Task: estimate the rev-vdW-DF2 result for an ordered monolayer of the silanetriol C18H40O3Si (O-H* + R-Si(OH)3 → O-Si(OH)2R* + H2O, R = octadecyl) on hydroxylated alpha-Al<sub>2</sub>O<sub>3</sub>(1-102), 4.1 terminal OH nm⁻² and 4.1 bridging OH nm⁻² (molecules packed at 4.11 per nm², 1 to a cell) (remark: the silanes aren't cross-linked).
Answer: number of gauche bonds in the tails 0 per cell, mean number of bonds to the surface 2 per molecule, bond length from the molecule's Si to the surface's O 1.61 Å and bond length from the molecule's O to the surface's Al 1.91 Å

Task: estimate the RPBE+D4 result for P at the coherent Cu(111)/bilayer h-BN interface (0.66 nm² of interface per solute atom, surface cell ratio 1:1, relative rotation 0°, residual BN strain 0.7% / 0.7%) (remark: not checked against measurements; an idealized interface, with no sites tried inside the BN).
Answer: segregation energy from a substitutional site in bulk Cu (negative if bound) (most stable site) -0.91 eV

Q: What does rev-vdW-DF2//r²SCAN+rVV10 give for the etch step *HfF2 + HF(g) → *HfF2-F + H (on 1 O), where F is shared with Hf (HF splitting its H-F bond; once the site has reacted with 2 HF) on clean (001)-oriented slab of monoclinic HfO<sub>2</sub> (1.06 nm^2 surface supercell) (remark: not checked against measurements; the surface is metastable, as it has a lower form)?
A: The adsorption energy before reaction (negative if bound) is -0.48 eV.

Q: What does ωB97M-V with measured sublimation enthalpies give for the reaction NiCp(NO)(g) + 5 HCOOH(g) → Ni(s) + 10 CO(g) + 15/2 H2(g) + NO(g) (remark: this method missed its lab check)?
A: The reaction enthalpy at 298 K is 6.71 eV.